Compound	Symmetry	System	Theory	Remark	Result
Pt7Cu	Fm-3m	-	DFT-PBEsol	-	N(E) within ~0.2 eV of EF 1.179 states/eV per atom
V4IrNi3	R-3m	-	DFT-r2SCAN	doubtful	N(E) within ~0.2 eV of EF 0.831 states/eV per atom; spin polarisation of the electronic states near the Fermi level -23.56 %; maximum spin magnetic moment on a single atom 1.389 μ_B
Co2Cu5Al	R-3m	uniaxial [0001] strain of -0.75%	DFT-PBEsol	-	N(E) within ~0.2 eV of EF 0.635 states/eV per atom; spin polarisation of the electronic states near the Fermi level -44.93 %; maximum spin magnetic moment on a single atom 1.565 μ_B; strain energy 0.560 meV atom⁻¹; axial stress under uniaxial loading (tensile positive) -1.984 GPa
RhTi7	Fm-3m	-	DFT-r2SCAN	doubtful: the average over energy may be far from the value at the Fermi level itself, and can even change the other way	N(E) within ~0.2 eV of EF 1.692 states/eV per atom
CaHf2Pt3	P4/mmm	-	DFT-PBEsol	-	N(E) within ~0.2 eV of EF 0.586 states/eV per atom
hexagonal Cr2N	-	-	r2SCAN+rVV10	-	N(E) within ~0.2 eV of EF 0.978 states/eV per atom
V2MnSn5Si	C2	under biaxial strain of +2.4% in the (001) plane	DFT-PBEsol	doubtful	N(E) within ~0.2 eV of EF 0.604 states/eV per atom; spin polarisation of the electronic states near the Fermi level -27.73 %; maximum spin magnetic moment on a single atom 2.655 μ_B; strain energy 7.990 meV atom⁻¹; mean biaxial stress (tension positive) 2.640 GPa
TiVO4	I-4m2	under biaxial strain of -1.5% in the (001) plane	DFT-r2SCAN	-	N(E) within ~0.2 eV of EF 0.546 states/eV per atom; spin polarisation of the electronic states near the Fermi level 99.99 %; maximum spin magnetic moment on a single atom 1.050 μ_B; strain energy 4.839 meV atom⁻¹; mean biaxial stress (tension positive) -4.280 GPa
CmO2	Fm-3m	-	DFT-PBEsol	doubtful	N(E) within ~0.2 eV of EF 0.695 states/eV per atom; avg. Fermi velocity vF 1.914 10⁵ m/s; spin polarisation of the electronic states near the Fermi level 100 %
Ta2MnIr2NiZn2	P-4m2	-	DFT-r2SCAN	-	N(E) within ~0.2 eV of EF 0.372 states/eV per atom
LaOs2Hg2C	P4/mmm	-	OFR2	-	N(E) within ~0.2 eV of EF 0.664 states/eV per atom
NiPtCuAl3	Pmm2	at 2.5 GPa	SG4	-	N(E) within ~0.2 eV of EF 0.427 states/eV per atom